r2SCAN+D3(BJ)-ATM run on RuO2 (Pa-3), Ga substituting for Ru, 1 in 8 finished: average DOS within approximately ±0.4 eV of the Fermi level = 0.522 states/eV per atom
SOGGA run on cubic Ba2ScZrO6 (Fm-3m, cubic), neutral Ba self-interstitial, simulation box of 30 atoms finished: average DOS within approximately ±0.4 eV of the Fermi level = 0.580 states/eV per atom
r2SCAN+SOC run on hexagonal Nb4AlSiC2 (P-6m2, hexagonal) finished: average DOS within approximately ±0.4 eV of the Fermi level = 0.361 states/eV per atom
r2SCAN meta-GGA run on Fe4Pt4Ni5 (P-1), neutral Fe vacancy, 26-atom cell finished: average DOS within approximately ±0.4 eV of the Fermi level = 0.617 states/eV per atom, degree of spin polarisation around EF = -55.44 %, total spin magnetic moment of the cell = 32.93 μ_B, highest spin magnetic moment among all atomic sites = 3.344 μ_B